{"formula": "Ir(C2H4)2(acac) on Ir(111) with 11.2 Al atoms nm⁻² preadsorbed", "case": "1.61 nm² cell, acac: acetylacetonate", "xc": "rev-vdW-DF2", "remark": "the surface itself rearranges; an adsorbed state may be short-lived; the search may have missed a lower arrangement of the layer", "q_ads (Bader) [e]": -3.34, "adsorption-induced work function change [eV]": -0.60, "harmonic ν_max of the adsorbate [1/cm]": 3103}
{"formula": "gaseous CoCp(CO)(thf)⁺", "case": "doublet, cation of: carbonyl(cyclopentadienyl)(tetrahydrofuran)cobalt", "xc": "ωB97X-D3(BJ)", "Hirshfeld fragment spin population ρ_spin of the carbonyl ligand": -0.01, "Hirshfeld spin population on the tetrahydrofuran ligand": 0.03}
{"formula": "pristine p(2×2)-reconstructed Ge(100) with buckled dimers", "case": "Cl atom (bonded to Ge of the surface) of the adsorbed product of the step TiCl4 → TiCl3* + Cl*, coverage = 0.78/nm2", "xc": "r2SCAN ΔSCF on r2SCAN+rVV10 geometries", "remark": "its lab check passed, but had no case like this; the product may have lower forms", "Cl 2p3/2 BE (vs. E_vac of the adsorbate-free surface, one-point calibration to experiment) [eV]": 202.99}
{"formula": "beta-Ga2O3", "sg": "C2/m", "case": "F on O's site next to Li on Ga's site, charge +1, spin 1, on the Ga site with 4 O at a mean 1.84 Å and the O site with 3 Ga at a mean 1.91 Å, about Cs symmetry, nucleus: Ga with 4 O at 1.83 to 1.86 Å, 3.27 Å from the atom with the most spin", "xc": "r2SCAN on HSE06 geometries", "Voronoi spin population of the atom [electrons]": -0.004}
{"formula": "a-GaZnO (Ga:Zn = 5:1)", "case": "O atom (bonded to 2 Ga and 1 Zn; 3.46 Å from the defect) at an O vacancy (charge 0; the missing O was bonded to 1 Ga and 2 Zn; nearest metals Ga at 1.5 Å, Zn at 1.6 Å, Zn at 2.5 Å, Ga at 3.2 Å and Ga at 3.5 Å)", "xc": "r²SCAN", "remark": "such values missed their lab check; a learned potential made the glass", "¹⁷O NMR quadrupolar coupling parameter C_Q [MHz]": 4.91, "asymmetry ηQ of the quadrupole coupling tensor": 0.23}
{"formula": "the reaction CH3CH* → CH2CH* + H* on Al-terminated Ni2Al3(10-11)", "xc": "harmonic transition-state theory on optB88-vdW//rev-vdW-DF2", "remark": "the same calculation in rev-vdW-DF2 missed its lab check on barriers", "log10 of the rate constant of the forward reaction in s⁻¹ at 200 °C": 3.0, "log10 of the rate constant of the forward reaction in s⁻¹ at 300 °C": 4.7, "log10 of the rate constant of the forward reaction in s⁻¹ at 400 °C": 6.0, "log10 of the reverse reaction rate per site in s⁻¹ at unit coverages and 300 °C": 4.9}
{"formula": "short-circuited MoSi2(110)/wurtzite Al0.86Sc0.14N(0001)/MoSi2(110) capacitor", "case": "8 cation planes thick, ordered alloy with zigzag chains of the rarer cation, tetragonal MoSi2 strained to fit the film, abrupt single-domain model", "xc": "spin-polarized r2SCAN+rVV10 on geometries relaxed without spin", "remark": "the same calculation in r2SCAN+rVV10 missed its lab check; the electrode is strained by up to 7.5%; an electrode reconstructed; includes any change in the interface's bonding", "n-type Schottky barrier for P away from the electrode relative to P toward it [eV]": -0.20}
{"formula": "initially unpassivated silicon (111), 2×2 adatom model with rest atoms, after adsorbing 7.8 fluorine atoms per nm²", "case": "1.53 nm^2 surface supercell", "xc": "HSE06//r2SCAN+rVV10", "remark": "a rebuilt layer, which a real surface needn't reach; r2SCAN+rVV10 missed its lab check on level shifts", "E_HOMO of the slab's top half (vs. vacuum level) [eV]": -6.64, "conduction band minimum of the slab's upper half relative to vacuum [eV]": -5.08}
{"formula": "a 5-atom Fe cluster on bare β-Si3N4(0001)", "case": "lowest form found, unreacted with the surface", "xc": "r2SCAN+rVV10", "remark": "this method missed its lab check; the surface is metastable, as it has a lower form", "Eb = [n E_adatom/slab − E_cluster/slab − (n − 1) E_slab]/n [eV]": -0.42, "energy per atom relative to the bulk metal [eV]": 0.47, "mean adsorption energy per atom relative to free atoms (positive = exothermic) [eV]": 4.41, "E_frag (3 + 2 atoms, fragments adsorbed) [eV]": -1.11}
{"formula": "rhombohedral LAO", "case": "vacancy–fluorine defect pair (Vac_Al–F_O), charge -2, atom: F with 1 Al at 1.87 Å and 4 La at 2.53 to 2.78 Å, part of the defect", "xc": "PBEsol ΔSCF on r2SCAN geometries", "remark": "such values missed their lab check, which had only other elements", "F 1s core-level shift with respect to F_O in the +1 charge state [eV]": -1.02}
{"formula": "an O vacancy near the interface of orthorhombic HfO2(100) on amorphous SiO2", "case": "0.3 Å into the orthorhombic HfO2 from interface 1, total charge +2, reaction: H in the O vacancy + H on a nearby anion → the vacancy + H2", "xc": "HISS", "remark": "one path at one site in one model; an end point may not be fully relaxed; the climb out of an intermediate well exceeds this barrier; more than one step, with one saddle converged; not checked against measurements", "ΔE‡ (forward) [eV]": 0.23}
{"formula": "oxygen vacancy in amorphous indium–niobium oxide (In:Nb atomic ratio 5:1)", "xc": "HISS", "remark": "a learned potential made the glass; not checked against measurements; single trapped electrons weren't searched, and may be lower in hybrids; some of its traps are shallow in r2SCAN, and may ionise in a larger cell; at some sites another trap is over 1 eV lower", "standard deviation of the (+2/0) charge transition level over sites [eV]": 0.51, "standard deviation among sites of the charge-state transition level (+2/0), after any energetically downhill hop in either charge state [eV]": 0.58}
{"formula": "S-doped InAlP2 (P4̅m2), 6.25% S_P, 1.4×10²¹ cm⁻³", "case": "chemically ordered alloy, periodic neutral impurities, r2SCAN lattice of the undoped host, spin-orbit coupling neglected", "xc": "HSE06 on r2SCAN geometries", "remark": "this method missed its lab check; the sampled k-points may miss some valleys", "optical mass of the pristine host at the same free-electron density with compensating jellium [mₑ]": 0.430, "bare free-carrier plasmon energy of the impurity-free host with the same number of added electrons in jellium [eV]": 2.09}
{"formula": "a-InGaO (In:Ga = 1:5)", "case": "O atom (neighbours Ga at 1.88 Å (which has 5 O), In at 2.01 Å (4 O), In at 2.09 Å (6 O)), defect-free, melt-quenched sample 7", "xc": "LAK ΔSCF on r2SCAN geometries", "remark": "not checked against measurements; a learned potential made the glass", "O 1s core-level binding energy shift relative to the O average in the defect-free film [eV]": 0.00}
{"formula": "near-interface N vacancy in Al2SiO5/GaN(0001)", "case": "0.8 Å from the Al2SiO5/N-face GaN(000-1) interface (interface 2), on the GaN side", "xc": "TASK", "remark": "one site in one model; shallow levels aren't counted; includes a wider rearrangement of the stack", "stable charge state at the VBM of GaN [e]": 3, "lowest-energy charge state with the Fermi level at the GaN CBM [e]": -1}
{"formula": "aqueous [NbOBr(OH)2(H2O)2] complex", "case": "distorted octahedral, S = 0", "xc": "B3LYP-D4/C-PCM with no outer waters", "largest harmonic vibrational wave number ν̃ [1/cm]": 3827}
{"formula": "single free layer of graphene", "case": "one impact of a neutral 25 eV Kr atom, incident along the normal, aimed at a point 0.1 Å from the highest C atom, on a line that passes 0.10 Å from C at the top and 1.36 Å from C at the top, slab at 0 K", "xc": "r2SCAN molecular dynamics", "remark": "not checked against measurements; one trajectory, not a mean", "no. of slab bonds still broken at the end": 0.00}
{"formula": "V_Si-3H complex near the Si4O5N2/Si(001) interface", "case": "1.0 Å deep in Si, measured from interface 1", "xc": "HSE", "remark": "one site in one model; not checked against measurements", "binding energy (positive if bound) relative to 3 separate atoms of interstitial H 5.5 Å into the Si (Fermi level at the VBM of Si) [eV]": 4.11, "binding energy (positive if bound) relative to 3 separate atoms of interstitial H 5.5 Å into the Si (Fermi level at mid-gap of Si) [eV]": 5.63, "binding energy (positive if bound) relative to 3 separate atoms of interstitial H 5.5 Å into the Si (Fermi level at the CBM of Si) [eV]": 5.65}
{"formula": "ethylenediamine-promoted Si–O bond hydrolysis of the SiO2 cluster model Si(OSiH3)3-OH in water", "case": "3 additional H2O treated explicitly, etchant at 1 mol dm⁻³, associative route as a second alternative to the lowest found", "xc": "ωB97M-V/SMD//B3LYP-D4", "remark": "this method missed its lab check", "Gibbs energy of activation at 25 °C taken as the largest increase from the reactants or any preceding minimum [kJ mol⁻¹]": 58.1}
{"formula": "iodine transfer from adsorbed CH3I to the Si-terminated HfSi(210) surface (b < c < a setting) to form adsorbed CH3", "xc": "r2SCAN+rVV10//rev-vdW-DF2", "remark": "not checked against measurements", "reaction energy with each species adsorbed separately [eV]": -1.08}
{"formula": "Si0.5Ge0.5(100)-(2×1), with one H on each dimer atom", "case": "band of the rock of CH3 bonded to N (the 2nd highest in wavenumber of 3 such; 3 modes per cell) at the reacting site after the step Si-H* + Hf(NMe2)4 → Si-Hf(NMe2)3* + HNMe2, 1.2 nm² cell", "xc": "rev-vdW-DF2", "remark": "not checked against measurements; one random arrangement of the alloy; the product may have lower forms", "IR intensity per cell with the field normal to the surface [km/mol]": 6.6}
{"formula": "MoOF4 on the (110) surface of molybdenum precovered with 10.7 CO species per nm²", "case": "cell cross-section 1.12 nm^2", "xc": "optB88-vdW//rev-vdW-DF2", "remark": "the same calculation in rev-vdW-DF2 missed its lab check on clean surfaces; a ligand has nearly left the adsorbed molecule; it may split as it lands; it binds differently on the clean surface", "E_ads − E_ads(clean surface), positive if weaker [eV]": 2.66}
{"formula": "aqueous conversion of [Cu(C3H5O3)(H2O)2] (distorted T-shaped, singlet, ligand bound by 1 carboxyl O, protonated at alcohol O) to [Cu(C3H5O3)(H2O)] (linear, singlet, ligand bound by 1 carboxyl O, protonated at alcohol O)", "case": "balanced by liquid water; ligand, in any protonation state: L-lactate", "xc": "LC-ωPBE-D3(BJ)/SMD//B3LYP-D4 with no outer waters", "remark": "not checked against measurements", "standard ΔG at 25 °C [kJ mol⁻¹]": -8.2}
{"formula": "reaction Cu(P(CH3)3)(Cp)* → Cu(Cp)* + P(CH3)3* on Al-terminated θ-CuAl2(001) precovered with 6.6 CH3 per nm²", "case": "cell cross-section 1.83 nm^2", "xc": "harmonic transition-state theory on RPBE//rev-vdW-DF2", "remark": "the surface itself rearranges; the layer rearranges into a higher form than its reference, and a lower one may exist; may be too fast, as any rise to the separated fragments isn't counted", "common logarithm of the reaction probability per surface collision from the gas phase at 300 °C, layer blocking not included": -30.6}
{"formula": "glassy Na2Si2O5", "case": "reaction Na-O + NH3 → Na-NH2 + H-O of one molecule with one Na-O bond, for cleavage of one typical Na–O bond of length 2.28 Å, Na center bound to 5 O, departing O bound to 1 Si and 3 Na, angles at O of 86°, 99° and 134° to the bond", "xc": "r2SCAN on r2SCAN+rVV10 geometries", "remark": "barely checked against measurements; a learned potential made the glass; other bonds change too; probably about 0.2 eV too low, to judge by coupled cluster on molecules; the search is unsure in glasses with a metal; includes the molecule's move from another atom, where it may react more easily", "E_act with respect to the molecule's most favorable state next to the bond [eV]": 1.60}
{"formula": "monoclinic Hf0.5Zr0.5O2, space group P21/c, doped with beryllium (3.12% of cation sites) and containing 1.56% compensating oxygen vacancies", "case": "coherent with the (111) plane of the polar phase at -2% biaxial strain, in its own most stable orientation, one SQS supercell (Zr16Hf15BeO63)", "xc": "GGA-PBEsol", "remark": "not checked against measurements; the monoclinic phase is strongly distorted", "energy relative to the polar o-phase (Pca2_1) film [meV per formula unit]": -6.0}
{"formula": "m-hafnia", "case": "tungsten–silicon defect pair (W_Hf–Si_Hf), net spin moment: 2 μB for charge 0, 1 μB for charge -1, metastable defect configuration for charge -1", "xc": "HSE", "remark": "such energies were too low in their lab check", "vertical photoionisation energy for electron release from charge state -1 [eV]": 1.73}
{"formula": "bare Ru(0001) surface", "case": "surface Ru atom (bonded to 9 Ru, and to W of the adsorbate; 0.1 Å above the adsorbate-free surface's top heavy atom) beside reacted WCl6 (split into Cl4W (on Ru) and 2 × Cl (on Ru)), coverage = 0.99/nm2", "xc": "RPBE ΔSCF on r2SCAN+rVV10 geometries", "remark": "its lab check passed, but had no case like this; other products may be lower", "binding energy of the Ru 3d5/2 photoemission line (zero at the Fermi level, calibrated using one measured line) [eV]": 279.90, "binding energy offset of the ruthenium 3d5/2 photoemission peak from the substrate's own peak [eV]": -0.10}
{"formula": "TiN(111)/o-Hf0.5Zr0.5O2/TiN(111) heterostructure with extra O at an areal density of 5.6 nm⁻²", "case": "interstitial F (2.4 Å into the orthorhombic Hf0.5Zr0.5O2 from the electrode's outer plane that the polarization points towards; nearest its centre are F at 0.0 Å, Hf at 2.1 Å and Hf at 2.1 Å) in a stack", "xc": "PBEsol on r2SCAN geometries", "remark": "atoms' shifts narrowly missed their lab check; one small model of the interface; the oxide has a head-to-head domain wall", "defect-induced initial-state Hf 4f binding-energy shift for one atom 2.1 Å from the defect center (lower-valued of 2 site types at that distance) [eV]": -0.20, "defect-induced Hf 4f core-level binding energy shift (initial-state approximation, single atom at 2.1 Å from the defect centre, higher-valued of 2 groups there) [eV]": -0.02, "defect-induced O 1s BE shift in the initial-state approximation (one atom, 2.2 Å from the defect center) [eV]": -0.64, "defect-induced O 1s BE shift in the initial-state approximation (one atom, 2.3 Å from the defect center) [eV]": -0.53, "defect-induced initial-state O 1s binding-energy shift for one atom 2.4 Å from the defect center (lower-valued of 2 site types at that distance) [eV]": -0.20, "defect-induced initial-state O 1s binding-energy shift averaged over 2 atoms 2.4 Å from the defect center (higher-valued of 2 site types at that distance) [eV]": -0.07}
{"formula": "single Bi atom adsorbed on monolayer WSe2", "xc": "transition-state theory on PBEsol with r2SCAN+rVV10's prefactor", "remark": "the same calculation in r2SCAN+rVV10 missed its lab check on barriers; a closer site of lower spin may have been missed; only a scale, as the barrier is under 3 kT", "jump rate per path along the easiest diffusion direction at 25 °C [s⁻¹]": 6.6e+10, "jump rate per path along the easiest diffusion direction at 100 °C [s⁻¹]": 9e+10, "jump rate per path along the easiest diffusion direction at 250 °C [s⁻¹]": 1.3e+11, "jump rate per path along the easiest diffusion direction at 400 °C [s⁻¹]": 1.5e+11}
{"formula": "a (100) superlattice of anatase TiO2 and HfO2", "case": "2 and 2 cation planes in turn, stress-free, space group Pmna, the ideal anatase cell's axes, single domain at 0 K and fixed strain", "xc": "r2SCAN+rVV10 with PBEsol's Born charges and ε∞", "remark": "this method missed its lab check; functionals give different space groups", "out-of-plane dielectric constant between fields of ±1 MV/cm": 24.0, "out-of-plane ΔP at E = 1 MV/cm [μC/cm2]": 2.04, "energy-storage density W at E = 1 MV/cm (E ⊥ layers) [J/cm³]": 1.02}
{"formula": "bare α-Al2O3(1-102)", "case": "ordered monolayer of the thiol C6H6S (R-SH → RS* + H*, R = phenyl, H* on a surface anion), 4.11 molecules per nm², 2 per cell", "xc": "rev-vdW-DF2", "remark": "this kind of calculation missed its lab check", "adlayer thickness from the outermost atom of the uncoated surface to that of the adsorbates, disregarding hydrogen [Å]": 5.6}